DFT results

formula; case; theory; remark; isotropic HFCC for ¹³C [MHz]; dipolar ¹³C hyperfine coupling constant T (A∥ = a_iso + 2T) [MHz]
4H-silicon carbide; tungsten interstitial, 4H polytype, charge +3, spin 1/2, about Cs symmetry, nucleus: C with 3 Si at 1.87 to 1.97 Å and 1 W at 1.98 Å, 1.98 Å from the atom with the most spin; r2SCAN on HSE06 geometries; in a test radical the isotropic part was over 25% off the all-electron value; 7.81; 13.5